Calculated properties

When the (116) tetragonal AlPt4Ni3 surface (I4/mmm) is calculated with r²SCAN, the surface energy is 1.9 J/m2. We ran r²SCAN on the (100) surface of Rb16Hg7CrF32 (P4/mmm) and found that its surface energy is 0.2 J/m2. When the (20-21) surface of CaBe2N2 (P-3m1) is calculated with r²SCAN, the surface energy is 0.9 J/m2. When the (111) surface of Nb3B2 (P4/mbm) is calculated with r²SCAN, the surface energy is 3.2 J/m2. We ran r2SCAN+rVV10 on the (101) surface of Ga2Te5 (I4/m) and found that its surface energy is 0.4 J/m2. When the (210) cubic Co4HfMg surface (F-43m) is calculated with r²SCAN, the surface energy is 2.3 J/m2. When the (103) surface of LaCo2Ge2 (I4/mmm) is calculated with r²SCAN, the surface energy is 1.1 J/m2. When the (100) cubic BeZn3Te4 surface (P-43m) is calculated with r2SCAN+rVV10, the surface energy is 0.6 J/m2. When the (11-20) hexagonal InNiY surface (P-62m) (no spin) is calculated with r²SCAN, the surface energy is 1.4 J/m2. We ran r2SCAN+rVV10 on the (010) orthorhombic Ta2HgO6 surface (Pbcn) and found that its surface energy is 1.0 J/m2. We ran r²SCAN on the (110) monoclinic Na16Rb8Sb8TeSe31 surface (Cm) and found that its surface energy is 0.2 J/m2. We ran r²SCAN on the (10-10) surface of Ga3O3N (R-3m) and found that its surface energy is 1.6 J/m2. We ran r²SCAN on the (101) tetragonal Al4C2SeS surface (I-4) (remark: may be polar) and found that its surface energy is 1.7 J/m2. We ran r²SCAN on the (21-30) hexagonal AgMgLa surface (P-62m) and found that its surface energy is 0.9 J/m2. We ran r2SCAN+rVV10 on the (023) surface of Y6GaS4 (Cmcm) and found that its surface energy is 1.2 J/m2. When the (10-11) rhombohedral AlFe3Y2 surface (R-3m) is calculated with r²SCAN, the surface energy is 1.6 J/m2. We ran r2SCAN+rVV10 on the (111) surface of W5Si3 (I4/mcm) and found that its surface energy is 2.9 J/m2. When the (110) tetragonal TiCa2O4 surface (I4/mmm) is calculated with r²SCAN, the surface energy is 0.9 J/m2. We ran LDA on the (0001) hexagonal Sn3NiHf5 surface (P63/mcm) (no spin) and found that its surface energy is 1.8 J/m2. We ran r2SCAN+rVV10 on the (100) tetragonal Ga5CoZr surface (P4/mmm) (no spin) and found that its surface energy is 1.4 J/m2. When the (10-11) rhombohedral Hf4N3 surface (R3m) is calculated with r2SCAN+rVV10, the surface energy is 2.3 J/m2. When the (11-26) rhombohedral Ni9ScLu2 surface (R3m) is calculated with r²SCAN, the surface energy is 2.1 J/m2. We ran r²SCAN on the (001) tetragonal CoThGe surface (P4/nmm) (no spin) and found that its surface energy is 0.6 J/m2. When the (10-10) hexagonal In3Sc10Te3 surface (P-62m) is calculated with r2SCAN+rVV10, the surface energy is 1.2 J/m2. When the (101) orthorhombic MgSrO2 surface (Pnma) is calculated with r²SCAN, the surface energy is 1.0 J/m2. We ran r2SCAN+rVV10 on the (10-13) surface of CuScS2 (P3m1) and found that its surface energy is 0.8 J/m2. We ran r²SCAN on the (0001) surface of Ca2PI (R-3m) (remark: may be polar) and found that its surface energy is 0.9 J/m2. We ran r²SCAN on the (110) surface of bcc Fe (Im-3m) and found that its surface energy is 2.5 J/m2. Measurements on Fe (Im-3m) find a mean surface energy of 1.95 J/m² (in ultra high vacuum or helium). When the (20-25) rhombohedral Ni6HfSi4 surface (R-3m) is calculated with r²SCAN, the surface energy is 2.0 J/m2. We ran r²SCAN on the (001) orthorhombic Zr2HfN4 surface (Pnma) and found that its surface energy is 1.5 J/m2. When the (211) cubic Ir6Nb2B surface (Fm-3m) is calculated with r²SCAN, the surface energy is 2.5 J/m2. We ran r2SCAN+U on the (100) trirutile VTa2O6 surface and found that its surface energy is 1.4 J/m2.